DFT results

Formula  Symmetry  Theory  Remark  Energy of mixing from Sr3In2As4 and Ca3In2As4 in the C2/m structure [meV/atom]
As4CaIn2Sr2  C2/m, monoclinic  PET-OMat-S (machine-learned potential)  doubtful: the cell and its end members may not have kept one structure  -4.633